First-principles data

| crystal | space group | theory | result |
|---|---|---|---|
| TiV2O6 | P42/mnm | r²SCAN+U, with HSE06's ε∞ | highest vibration at Γ, with the longitudinal shift 880 cm⁻¹; largest principal refractive index 2.68 |
| Hf₅Al₆C₉ | R3̄m | r²SCAN, from the Fermi surface | mean plasma frequency 3.79 eV |